Computed values

Crystal, Space group, Case, Theory, Remark, Result, experiment
GeS, -, 2D sheet, MS2, -, electron affinity 3.3 eV, -
claudetite (As2O3), P21/c, "sheet, 1 layer", HSE06@PBE, -, computed smallest direct gap 5.567 eV, "bulk As2O3 (monoclinic, P21/c): band gap = 4.0 eV"
orthorhombic Sn₃Ge₃Se₃Te₂S, Amm2, -, RPBE, doubtful: it includes the strain energy of another functional's geometry, energy of mixing from SnGeSeTe and SnGeSeS in the Amm2 structure 8.624 meV/atom, -
monoclinic Hf₂TiSnS₈, P2/m, "2D sheet, thickness 1 layer", PBE+D3(BJ), -, electron affinity 5.7 eV, -
trigonal SiO₂, P3₁21, "neutral H interstitial (Hᵢ), supercell size: 27 atoms", DFT-LDA, -, computed widest gap near the Fermi level 3.736 eV; computed gap between filled and empty levels 0.480 eV, "undoped SiO2 (quartz, P3121): band gap = 9.0 eV (approximate)"
tetragonal CoPtNi(110), I4mm, slab thickness = 9.3 Å, r2SCAN meta-GGA, -, density of states within about 0.2 eV of the Fermi level 0.924 states/eV per atom; spin polarisation near the Fermi level -67.57 %; largest spin moment on one atom 2.182 μB, -
tetragonal Cd₆SnSb, P4/mmm, -, PET-MAD-S 1.6 (machine-learned potential), -, formation energy 0.1 eV per atom, -
monoclinic Co₂Al₃(100), C2/m, slab thickness = 11.1 Å, r2SCAN meta-GGA, -, work function 4.1 eV, -
orthorhombic V₂CoNiSiGe, I2₁2₁2₁, -, RPBE, doubtful: it includes the strain energy of another functional's geometry, formation energy -0.3 eV per atom, -
NbW2Mo2C5, P3m1, "Ti substituting for W (site 2 of 2), 1 in 8", r2SCAN meta-GGA, -, substitution energy 0.3 eV, -
TiNbRu2, Fm-3m, "(110) surface, 8.7 Å film", WC, doubtful: it includes the strain energy of another functional's geometry, surface energy 2.4 J/m², -
Heusler FeCo₂In(110), Fm3̄m, slab thickness = 6.2 Å, DFT (PBE), -, density of states within about 0.2 eV of the Fermi level 0.924 states/eV per atom; spin polarisation near the Fermi level -54.69 %; largest spin moment on one atom 2.731 μB, -